DFT results

At the GGA-PBE level, a (110)-oriented ordered Mg0.5Zn0.5O surface in P4/mmm, #123 (6.4 Å film) shows an average nearest-neighbor distance ⟨d_NN⟩ of 2.133 Å, a geometric slab thickness excluding atomic radii of 4.408 Å and a shortest interatomic contact of 2.104 Å.